compound & system & method & remark & height along the surface normal, measured from the adsorbate-free slab's topmost heavy atom [Å] \\
\hline
bare β-Si3N4(0001) & C atom (bonded to N and 3 C; C-N 1.48 Å, C-C 1.54 to 1.57 Å) of intact adsorbed W(NtBu)2(NMe2)2, coverage 0.67 per nm² & r²SCAN+rVV10 & the surface is metastable, as it has a lower form; partly dissociated, with a bond stretched by over 18% & 4.3 \\
Ge(100)-(2×1) with the dangling bond of every dimer atom saturated by one H & N atom (in C8H24N4Ta; bonded to 2 C and Ta; N-C 1.45 Å, N-Ta 1.95 Å) of the adsorbed product of the step Ge-H* + Ta(NMe2)5 → Ge-Ta(NMe2)4* + HNMe2, areal coverage of 0.78 per square nanometer & r²SCAN+rVV10 & the product may have lower forms & 3.5 \\